First-principles data

* CH$_6$F$_6$N$_3$As [R$\bar{3}$m, no. 166], at 4.5 GPa: r2SCAN+D3(BJ) (remark: without LO-TO splitting) ω$_{max}$(Γ) 3725 cm^-1
* YSO [Cm]: GGA-PBEsol (remark: without LO-TO splitting) ω$_{max}$(Γ) 647 cm^-1
* Au$_2$Mg$_3$Pt [P4/mmm, no. 123]: r²SCAN (remark: without LO-TO splitting) ω$_{max}$(Γ) 297 cm^-1
* C6H4BClF3AsO2 [C2/c]: SevenNet-0+D3(BJ) (machine-learned potential) (remark: without LO-TO splitting) ω$_{max}$(Γ) 3516 cm^-1
* Bi$_2$GdNi [P4/nmm, no. 129]: PET-OMat-S (machine-learned potential) (remark: without LO-TO splitting) ω$_{max}$(Γ) 151 cm^-1
* PoZr [P6$_3$/mmc, no. 194]: LDA (remark: without LO-TO splitting) ω$_{max}$(Γ) 175 cm^-1
* AgAl$_4$Cu [C2/m, no. 12]: PET-OMat-S (machine-learned potential) (remark: without LO-TO splitting) ω$_{max}$(Γ) 330 cm^-1
* Sr2PdLi [P4/mmm]: PET-MAD-S 1.6 (machine-learned potential) (remark: without LO-TO splitting) ω$_{max}$(Γ) 231 cm^-1
* Co$_2$CuNi [I$\bar{4}$m2, no. 119]: PET-OMat-S (machine-learned potential) (remark: without LO-TO splitting) ω$_{max}$(Γ) 272 cm^-1
* Al3AsSb2 [Cm]: PET-MAD-S 1.6 (machine-learned potential) (remark: without LO-TO splitting) ω$_{max}$(Γ) 251 cm^-1
* Fe$_2$Sb$_3$ [R$\bar{3}$c, no. 167]: GGA-PBEsol (remark: without LO-TO splitting) ω$_{max}$(Γ) 278 cm^-1
* SSeSn$_6$Te$_4$ [P$\bar{3}$m1, no. 164]: MACE-MPA-0 (machine-learned potential) (remark: without LO-TO splitting) ω$_{max}$(Γ) 179 cm^-1